crystal & system & method & remark & result \\
\hline
a-InGaZnO$_{4}$ (low density, 5.53 g/cc) & O atom (neighbours Ga at 1.85 Å (which has 3 O), Zn at 1.94 Å (4 O), In at 2.12 Å (6 O); 2.89 Å from the defect) at an O vacancy (charge 0; the missing O was bonded to 1 In, 1 Ga and 1 Zn; nearest metals Ga at 1.6 Å, In at 1.8 Å, Zn at 1.9 Å, Zn at 3.1 Å and Zn at 3.1 Å), broadening of 1 eV, energy axis shifted so the ZnO peak matches experiment & r²SCAN with a full core hole & not checked against measurements; a learned potential made the glass; includes a lasting rearrangement of the glass & peak cross-section of the O K-edge absorption (1st of 4 peaks) 0.76 Mb; peak cross-section of the O K-edge absorption (2nd of 4 peaks) 0.87 Mb; peak cross-section of the O K-edge absorption (3rd of 4 peaks) 0.71 Mb; peak cross-section of the O K-edge absorption (4th of 4 peaks) 0.40 Mb \\
fully dehydroxylated, siloxane-bridged α-quartz SiO$_{2}$(0001) following uptake of 2.8 HBr/nm² on the clean surface & 1.44 nm² surface cell & r²SCAN+rVV10 & a rebuilt layer, which a real surface needn't reach & mean Bader charge before the modification (surface O bonded to 1 H of the added atoms) -1.68 e; mean Bader charge after the modification (surface O bonded to 1 H of the added atoms) -1.49 e; mean length of the intact back bonds to Si before the modification (surface O bonded to 1 H of the added atoms) 1.622 Å; mean length of the intact back bonds to Si after the modification (surface O bonded to 1 H of the added atoms) 1.610 Å \\
bare Ru(0001) & ordered monolayer of the phosphonic acid C6H7O3P (R-PO(OH)2 → RPO3H* + ½ H2, R = phenyl), 3.17 molecules per nm², 1 per cell & optB88-vdW on rev-vdW-DF2 geometries & not checked against measurements; noisy by about 0.05 eV & work function of the uncoated surface 5.32 eV \\